Within r2SCAN, mode I cleavage on (110) in tetragonal IrO2 (P42/mnm) (rutile-type structure) (remark: this method missed its lab check; may be of another magnetic state; leaves out plastic flow and lattice trapping) is found to have a Griffith mode-I fracture toughness (lowest over the crack front's directions) of 0.91 MPa m^0.5 and a Griffith mode-I fracture toughness (highest over the crack front's directions) of 1.21 MPa m^0.5.